DFT results

Task: estimate the HSE06 on r2SCAN geometries result for an O atom (bonded to 2 In, 1 Ga and 1 Zn; 3.29 Å from the defect) at an O vacancy (charge 0; the missing O was bonded to 3 In and 1 Ga; nearest metals Ga at 1.4 Å, In at 1.9 Å, In at 2.2 Å, In at 2.6 Å and Ga at 3.4 Å) in amorphous InGaZnO$_{4}$ (a-InGaZnO$_{4}$) (remark: such values missed their lab check; a learned potential made the glass).
Answer: electric quadrupole coupling constant C_Q of the O-17 nucleus -1.77 MHz